Computed values

GGA-PBEsol run on LiMg3InAl (No. 99) finished: phonon-limited resistivity at 300 K along the best direction = 7.46 μΩ cm, ratio of the highest to the lowest resistivity by direction = 1.70, phonon-limited resistivity at 77 K by Ziman's formula = 1.45 μΩ cm, rise of the phonon-limited resistivity with temperature at 300 K = 0.36 % per K, Drude lifetime of the electrons at 300 K = 10.9 fs, plasma energy in PBEsol = 7.21 eV
r2SCAN+D4 run on SbBr3 (No. 194) finished: mean electron mass = 1.04 electron masses
r²SCAN run on GaGeSiAs (No. 160) finished: density = 4.62 g/cm³, energy above competing phases = 28 meV/atom, cohesive energy = 3.76 eV/atom
PBEsol, quasi-harmonic to first order run on ScZr5 (No. 189) finished: mean linear thermal expansion at 300 K by PBEsol = 6.6 10⁻⁶/K, mean linear thermal expansion from 300 to 1000 K by PBEsol = 7.0 10⁻⁶/K, mean Grüneisen parameter at 300 K by PBEsol = 0.99, thermal pressure coefficient at 300 K by PBEsol = 1.79 MPa/K